Calculated properties

As measured, SiC (cubic, F-43m) has a smallest direct gap of 6.0 eV (300 K). DFT-HSE06 predicts that SiC [P42/mnm] has a theoretical Eg^dir of 3.84 eV. DFT-HSE06 predicts that tetragonal SrBe2N2 [I4/mcm] has a theoretical Eg^dir of 3.18 eV and a bandgap calculated with spin–orbit coupling (SOC) of 3.06 eV. DFT-HSE06 predicts that tetragonal Ba3CuScZrO7 [P4/nmm] has a theoretical Eg^dir of 3.72 eV and a bandgap calculated with spin–orbit coupling (SOC) of 3.63 eV. DFT-HSE06 gives monoclinic Zn4Be2As3N9 [P21] a theoretical Eg^dir of 3.92 eV, a bandgap calculated with spin–orbit coupling (SOC) of 3.85 eV, a density ρ of 5.57 g/cm^3 and a ΔE vs. competing phases of 118 meV per atom. DFT-HSE06 predicts that cubic Rb3La2Ta3O12 [Ia-3d] has a theoretical Eg^dir of 6.04 eV, a bandgap calculated with spin–orbit coupling (SOC) of 6.02 eV, a density ρ of 5.61 g/cm^3 and a ΔE vs. competing phases of 35 meV per atom. DFT-HSE06 predicts that tetragonal SrCa2F6 [I4/mmm] has a theoretical Eg^dir of 9.33 eV. DFT-HSE06 predicts that rhombohedral ordered Ga3.5Al3.5O9 [R32] has a theoretical Eg^dir of 2.63 eV. DFT-HSE06 predicts that Sr3PbS4 [R-3m] has a theoretical Eg^dir of 2.90 eV and a bandgap calculated with spin–orbit coupling (SOC) of 2.52 eV. DFT-HSE06 gives monoclinic HgIn4Te7 [C2] a theoretical Eg^dir of 1.24 eV and a bandgap calculated with spin–orbit coupling (SOC) of 1.02 eV. DFT-HSE06 predicts that RaAg2SiS4 [P3121] has a theoretical Eg^dir of 2.97 eV, a bandgap calculated with spin–orbit coupling (SOC) of 2.79 eV, a density ρ of 5.05 g/cm^3 and a ΔE vs. competing phases of -41 meV per atom. DFT-r2SCAN gives hexagonal ZrSi2N4 [P63/mmc] (ISPIN = 1) a theoretical Eg^dir of 1.87 eV. r2SCAN+rVV10 gives monoclinic Cs6GaSb3 [P21/m] a theoretical Eg^dir of 1.11 eV.